Simulation summary

Substitutional manganese on the hafnium site in HfZrO4 in P21 (an ordered alloy) was studied in DD-RSH-CAM (remark: a charge may not be stable; the carriers may be the host's own; this method missed its lab check), where its lower limit of the stable charge states equals -3 e.